Computed values

Compound	Space group	Theory	Width of the energy range where the principal components of Re ε differ in sign [eV]	avg. Im ε_inter for λ from 800 to 2500 nm
MgZn2Ga	Cmcm, No. 63	r2SCAN	0.00	46
Ca2MgAg5	I4/mmm, No. 139	r2SCAN	0.00	33
YIrAl2	Cmcm, No. 63	r2SCAN	0.00	27
Ba2CaAg2	P4/mbm, No. 127	r2SCAN	0.00	34
Mg7Ag2Au2	Imm2, No. 44	r2SCAN	0.00	53
Ca2MgAl	P4/mmm, No. 123	r2SCAN	0.00	33
Ba2Mg3Ga	R-3m, No. 166	r2SCAN	0.00	40
Sc3ZrAu4	R-3m, No. 166	r2SCAN	0.00	26